First-principles data

Task: estimate the r²SCAN result for the (11-20) surface of GaAlBAs3 (P3m1) (7.7 Å film).
Answer: calculated direct gap Eg,dir 1.249 eV

Task: estimate the PBEsol result for the (010) face of NaLiH4N2 (Fdd2, No. 43) (8.4 Å film).
Answer: calculated direct gap Eg,dir 2.329 eV

Q: What does HSE06 give for La on the Ba site in BaSrHfTiO6 (F-43m, No. 216) (1 in 4)?
A: The calculated maximum gap around the Fermi energy is 3.994 eV, the calculated highest occupied to lowest unoccupied eigenvalue gap is 0.000 eV, the total spin moment per cell is 1 μ_B and the max. atomic spin moment ms is 0.140 μ_B.

Task: estimate the PW91 result for the (100) face of yttrium scandium indium nitride YSc2InN4 (I-4m2, No. 119) (6.9 Å film).
Answer: IP 3.5 eV

Q: What does PBEsol give for a neutral missing O atom (site 2 of 8) in SnGeSi6O16 (C2, No. 5) (24-atom cell, from the pure elements)?
A: The formation energy is 5.0 eV.

Task: estimate the HSE06 result for Y2O2Te (I4/mmm).
Answer: calculated bandgap 1.7 eV

Q: What does HSE06 give for the scandium aluminum magnesium oxide ScAlMgO4 (R3m, No. 160)?
A: The calculated bandgap is 6.1 eV.

Q: What does PBEsol0 give for MgSiO3 (C2/m, No. 12)?
A: The calculated bandgap is 6.9 eV.
As measured, MgSiO3 (enstatite, Pbca) has a band gap of 8.8 eV (300 K, normal-incidence specular reflectance).

Q: What does optB86b-vdW give for In5Ga3Se5S3 (P1, No. 1)?
A: The calculated maximum gap around the Fermi energy is 0.560 eV and the calculated highest occupied to lowest unoccupied eigenvalue gap is 0.560 eV.

Task: estimate the PBE result for the silver cobalt gallium oxide AgCoGaO3 (Pmn2_1, No. 31).
Answer: formation energy from the elements -0.8 eV/atom

Task: estimate the GFN1-xTB (tight binding) result for SiGe7 (P-43m, No. 215).
Answer: VRH shear modulus G 35.03 GPa, polycrystalline Young's modulus (Hill) 90.30 GPa, enthalpy of mixing ΔH_mix with respect to pure Fd-3m silicon and Fd-3m germanium -19.05 meV per atom, Hill-averaged Poisson ratio 0.289, empirical-model Hv 5.290 GPa and polycrystalline longitudinal sound velocity 5.045 km/s

Task: estimate the LDA result for a 2D form of 1T-TiTe2 (1 layer).
Answer: density of states within about 0.2 eV of the Fermi energy 0.497 states/eV per atom

Q: What does revPBE give for the (100) face of BaFe2PAs (I4mm, No. 107) (5.7 Å film) (remark: doubtful)?
A: The density of states within about 0.2 eV of the Fermi energy is 1.194 states/eV per atom.

Q: What does PBE+D3(BJ) give for Ti on the Bi site in BiSbTe3 (R3m, No. 160) (1 in 7)?
A: The substitution energy E_sub is -0.5 eV.

Task: estimate the PBE result for YScInN3 (I4mm).
Answer: unit cell dimension a 3.337 Å, c-axis length 14.14 Å, calculated density 6.132 g cm⁻³, average nearest-neighbor distance 2.272 Å and shortest interatomic contact 2.227 Å

Q: What does PBEsol give for a neutral missing Zn atom in zinc telluride ZnTe (P6_222, No. 180) (24-atom cell)?
A: The calculated maximum gap around the Fermi energy is 0.574 eV and the calculated highest occupied to lowest unoccupied eigenvalue gap is 0.000 eV.
Measurements on undoped ZnTe (F-43m) find a band gap of 2.2 eV (approximate).

Q: What does vdW-DF-cx give for the (010) face of calcium zinc fluoride CaZnF4 (Cmmm, No. 65) (10.6 Å film)?
A: The IP is 7.7 eV.

Q: What does PET-MAD-S 1.6 (machine-learned potential) give for the indium gallium antimonide InGa3Sb4 (P-43m, No. 215)?
A: The formation energy from the elements is -0.2 eV/atom.

Q: What does PBEsol give for a neutral native S interstitial in antifluorite Na2S (48-atom cell)?
A: The calculated maximum gap around the Fermi energy is 1.981 eV and the calculated highest occupied to lowest unoccupied eigenvalue gap is 1.981 eV.

Task: estimate the PBE result for Zn2SSe (P3m1, No. 156).
Answer: unit cell dimension a 3.946 Å and c-axis length 19.38 Å

Q: What does RPBE give for Cu4MnCdSn2S8 (Amm2, No. 38)?
A: The calculated bandgap is 0.0 eV.

Q: What does LDA give for the (11-20) surface of hcp Re (P63/mmc) (5.5 Å film) (remark: doubtful: it includes the strain energy of another functional's geometry)?
A: The surface formation energy is 3.7 J/m^2.

Q: What does r²SCAN give for Ge substituting for Ga (4-fold site) in GaVC2 (P3m1) (1 in 8)?
A: The substitution energy E_sub is -0.4 eV.

Q: What does PBE give for Sc on the Zr site in Zr4H7O (P-43m, No. 215) (1 in 8)?
A: The unit cell dimension a is 4.862 Å, the mean dopant–neighbour distance over the 8 closest atoms is 2.103 Å and the change in cell volume per atom is -0.498 %.